DFT results

1. decomposition SiHF* → SiH* + F* over Si-terminated PtSi(011), indexed with b < a < c: harmonic transition-state theory on RPBE//rev-vdW-DF2 log10 of the forward rate constant in s⁻¹ at 200 °C 4.4, log10 of the forward rate constant in s⁻¹ at 300 °C 5.8, log10 of the forward rate constant in s⁻¹ at 400 °C 6.8, 300 °C reverse rate constant per site at unit coverages, log10(k/s⁻¹) 2.7
2. a free-standing (210) film of 26 cation layers cut from rock salt (Fm-3m) MgO, bare: r2SCAN+rVV10 (remark: not checked against measurements; the k-mesh can miss a band edge) χ (bulk CBM, two-surface average) -0.12 eV
3. wurtzite cadmium(II) selenide, Mg_Cd center, chemical potentials referenced to the elemental phases: HSE06 hybrid DFT (remark: not checked against measurements) formation energy for E_F in the middle of the band gap -1.33 eV, most stable charge state with the Fermi level at midgap 0.00 e, formation energy (charge 0, Fermi level at VBM) -1.33 eV
4. the gas-phase reaction P(CH3)3 → P(CH3)2 + CH3: optB88-vdW//PBE0-D3(BJ) molar reaction enthalpy at 298 K 294.5 kJ/mol
5. c-elemental silicon, C_Si–H_i center, charge 0, C3v symmetry, local vibrational mode: the 2nd highest of 4, a bend or wag of H across its bond to C, 2-fold degenerate: r2SCAN meta-GGA Δω_harm (¹²C→¹³C at defect C) -3.3 cm-1
6. rhombohedral aluminium trifluoride, Ta_Al center: r2SCAN meta-GGA (remark: the spin is unsure) number of unpaired electrons (q = +2) 0.0, number of unpaired electrons (q = +1) 1, number of unpaired electrons (q = 0) 2, number of unpaired electrons (q = -1) 1, number of unpaired electrons (q = -2) 2, m_loc(Ta), q = +1, PAW-sphere projection 0.79 μB
7. wurtzite aluminium nitride in P6_3mc, no. 186, N_Al center, spin magnetic moments of 1 and 0 μB in charge states +3 and +2, respectively, metastable in charge state +2: DD-r2SCAN (remark: such values missed their lab check) vertical photoluminescence energy for electron capture at charge +3 4.60 eV, vertical photoionisation energy for electron release from charge state +2 6.42 eV, vertical emission energy for radiative capture of a hole by the defect in charge state +2 0.22 eV, vertical absorption energy for exciting a valence band electron to the defect at charge +3 2.05 eV
8. thermal ALD of Ru on Ru(0001) from Ru(Me-amd)2(CO)2, then O3, doses: 10 Pa for 2 s then 100 Pa for 10 s, with 5 s purges, Me-amd: N,N'-dimethylacetamidinate: a mean-field microkinetic model on r2SCAN+rVV10//rev-vdW-DF2 (worse than guessing on published processes) (remark: this model missed its lab check; the model has no sink for the precursor's carbon, so any that stays limits growth; self-limited growth) net Ru GPC at 300 °C 3.7 atoms/nm², net Ru GPC at 400 °C 4.9 atoms/nm²